First-principles data

Crystal; Symmetry; Case; Theory; Remark; Result
BaCu; R3̄m; -; optPBE-vdW; doubtful: the average over energy may be far from the value at the Fermi level itself, and can even change the other way; near-Fermi-level density of states (DOS, window half-width ≈ 0.4 eV) 0.793 states/eV per atom
V₂CS₂; R3̄m; Se(S) center, 1-in-14 replacement; r2SCAN+D3(BJ); -; near-Fermi-level density of states (DOS, window half-width ≈ 0.4 eV) 0.354 states/eV per atom
anti-CdI2-type Ta₂C; -; -; optB86b-vdW+U; -; near-Fermi-level density of states (DOS, window half-width ≈ 0.4 eV) 0.293 states/eV per atom
Ti4Cr2C3N3; P3m1; -; r2SCAN+rVV10; -; "near-Fermi-level density of states (DOS, window half-width ≈ 0.4 eV) 0.235 states/eV per atom; spin polarization near the Fermi level -7.77 %; maximum spin magnetic moment on a single atom 2.443 μB"
Nb₂CN; P6̄m2; O(N) center (site 2 of 2), 1-in-12 replacement; GGA-PBEsol; -; near-Fermi-level density of states (DOS, window half-width ≈ 0.4 eV) 0.448 states/eV per atom
La₂ScPt₃Si₄; P4̄m2; neutral Sc(Pt) center (5-fold site), cell size N_atoms = 30; optB88-vdW; -; near-Fermi-level density of states (DOS, window half-width ≈ 0.4 eV) 0.440 states/eV per atom
BaZn₂Bi₂; P3̄m1; -; HSE; -; near-Fermi-level density of states (DOS, window half-width ≈ 0.4 eV) 0.051 states/eV per atom
LaPdCd; P31m; neutral V(Cd) center, cell size N_atoms = 27; optPBE-vdW; -; near-Fermi-level density of states (DOS, window half-width ≈ 0.4 eV) 0.745 states/eV per atom
HfTa₃N₆; P2₁/m; -; r2SCAN+SOC; -; near-Fermi-level density of states (DOS, window half-width ≈ 0.4 eV) 0.218 states/eV per atom
Ca₂Pd₃AuSi₄; P4̄m2; -; rVV10; -; near-Fermi-level density of states (DOS, window half-width ≈ 0.4 eV) 0.480 states/eV per atom
TiVInC; P6₃mc; neutral Vac(C) center, cell size N_atoms = 32; GGA-PBEsol; -; "near-Fermi-level density of states (DOS, window half-width ≈ 0.4 eV) 0.660 states/eV per atom; spin polarization near the Fermi level 2.47 %; net μ_spin per cell 2.465 μB; maximum spin magnetic moment on a single atom 0.530 μB"
Ta14WMo; P4/mmm; -; MVS; -; near-Fermi-level density of states (DOS, window half-width ≈ 0.4 eV) 1.095 states/eV per atom
Sc₂ZrCo₃; P4/mmm; Hf(Sc) center, 1-in-8 replacement; HSE; -; "near-Fermi-level density of states (DOS, window half-width ≈ 0.4 eV) 0.379 states/eV per atom; spin polarization near the Fermi level 20.20 %; net μ_spin per cell 6.238 μB; maximum spin magnetic moment on a single atom 1.594 μB"
YScPd₂; Immm; -; optB88-vdW; -; near-Fermi-level density of states (DOS, window half-width ≈ 0.4 eV) 0.716 states/eV per atom
tetragonal spinel NiCr₂O₄; -; Pt(Ni) center, 1-in-4 replacement; GGA-PBEsol; doubtful; "near-Fermi-level density of states (DOS, window half-width ≈ 0.4 eV) 0.851 states/eV per atom; spin polarization near the Fermi level 8.32 %; net μ_spin per cell 24.76 μB"
Nb₂C; Pnma; Ta(Nb) center (site 2 of 2), 1-in-16 replacement; HSE; -; near-Fermi-level density of states (DOS, window half-width ≈ 0.4 eV) 0.219 states/eV per atom
HfGe2; C2/c; -; HSE; -; near-Fermi-level density of states (DOS, window half-width ≈ 0.4 eV) 0.239 states/eV per atom
ordered Ba₀.₇₅Sr₀.₂₅Mg₂; P3m1; neutral Sr(Ba) center (next to 3 Ba, 12 Mg and 1 Sr), cell size N_atoms = 36; r²SCAN; -; near-Fermi-level density of states (DOS, window half-width ≈ 0.4 eV) 0.744 states/eV per atom
Ni₄AgIn; F4̄3m; neutral V(Ag) center, cell size N_atoms = 24; r²SCAN; "not the ground state; doubtful"; near-Fermi-level density of states (DOS, window half-width ≈ 0.4 eV) 1.032 states/eV per atom
FeCoPt₂O₆; Cmmm; -; LDA+SOC; -; "near-Fermi-level density of states (DOS, window half-width ≈ 0.4 eV) 0.595 states/eV per atom; maximum spin magnetic moment on a single atom 3.646 μB; largest single-atom μ_orb (magnitude) 0.134 μB"
Nb2Fe; I4/mmm; -; GGA-PBEsol; -; "near-Fermi-level density of states (DOS, window half-width ≈ 0.4 eV) 0.943 states/eV per atom; spin polarization near the Fermi level 28.45 %; maximum spin magnetic moment on a single atom 1.121 μB"
La3YPt8; Cm; Ba substituting for La (next to 4 La and 12 Pt), 1 in 9; r²SCAN; doubtful: the average over energy may be far from the value at the Fermi level itself, and can even change the other way; near-Fermi-level density of states (DOS, window half-width ≈ 0.4 eV) 0.465 states/eV per atom
TiMoGe₄; C2/m; Zr(Ti) center, 1-in-6 replacement; r²SCAN; -; near-Fermi-level density of states (DOS, window half-width ≈ 0.4 eV) 0.355 states/eV per atom
ordered Ti₀.₅Zr₁.₅Pd; P4mm; -; LAK; -; near-Fermi-level density of states (DOS, window half-width ≈ 0.4 eV) 0.700 states/eV per atom